{"formula": "HfTiO4", "sg": "I41md", "case": "+3.6% uniaxial strain along [001], other dimensions held", "xc": "HSE", "mean NN distance [Å]": 1.991, "minimum first-shell distance around O [Å]": 1.938, "maximum first-shell bond length around oxygen [Å]": 2.132}
{"formula": "δ-TiN", "case": "+2% biaxial strain in the (111) plane, other dimensions held", "xc": "r²SCAN", "mean NN distance [Å]": 2.145, "minimum first-shell distance around N [Å]": 2.145, "maximum first-shell bond length around nitrogen [Å]": 2.145}
{"formula": "Cd3Hg4Se2Te5", "sg": "R3m", "case": "on the lattice of Hg4Zn3Se2Te5", "xc": "r²SCAN", "mean NN distance [Å]": 2.688, "average distance from the Cd site to its 4 nearest neighbors [Å]": 2.705}
{"formula": "Ga2CuRu", "sg": "P4/mmm", "case": "on the lattice of RuIrGa2", "xc": "GGA-PBEsol", "mean NN distance [Å]": 2.598, "average distance from the Cu site to its 8 nearest neighbors [Å]": 2.598}
{"formula": "Ge2C3", "sg": "I-4m2", "case": "on the lattice of Si2C3", "xc": "r²SCAN", "mean NN distance [Å]": 1.813, "average distance from the Ge site to its 4 nearest neighbors [Å]": 1.867}
{"formula": "Al4SrO7", "sg": "C2/c", "case": "+2% biaxial strain in the (001) plane, other dimensions held", "xc": "r²SCAN", "mean NN distance [Å]": 1.827, "minimum first-shell distance around Sr [Å]": 2.575, "maximum first-shell bond length around strontium [Å]": 2.789}
{"formula": "K2NiF4-type Ca2SiO4", "sg": "I4/mmm", "case": "+2% biaxial strain in the (100) plane, other dimensions held", "xc": "r²SCAN", "mean NN distance [Å]": 1.972, "minimum first-shell distance around Si [Å]": 1.783, "maximum first-shell bond length around silicon [Å]": 1.823}
{"formula": "TaNi6Sb", "sg": "Cmmm", "case": "on the lattice of Ni6BiSb", "xc": "r²SCAN", "mean NN distance [Å]": 2.622, "average distance from the Ta site to its 12 nearest neighbors [Å]": 2.635}
{"formula": "Ni6VTa", "sg": "Cmmm", "case": "+3% uniaxial strain along [100], other dimensions held", "xc": "r²SCAN", "mean NN distance [Å]": 2.481, "minimum first-shell distance around V [Å]": 2.514, "maximum first-shell bond length around vanadium [Å]": 2.585}
{"formula": "PH4Br", "sg": "P4/nmm", "case": "+4.5% shear strain between [100] and [001]", "xc": "HSE06+D3", "mean NN distance [Å]": 1.591, "minimum first-shell distance around Br [Å]": 2.542, "maximum first-shell bond length around bromine [Å]": 2.717}
{"formula": "Ga2BAs3", "sg": "I-4m2", "case": "+3% biaxial strain in the (001) plane, other dimensions held", "xc": "r²SCAN", "mean NN distance [Å]": 2.348, "minimum first-shell distance around B [Å]": 2.253, "maximum first-shell bond length around boron [Å]": 2.253}
{"formula": "CoPSe", "sg": "P213", "case": "on the lattice of RhPSe", "xc": "HSE", "mean NN distance [Å]": 2.335, "average distance from the Co site to its 6 nearest neighbors [Å]": 2.419}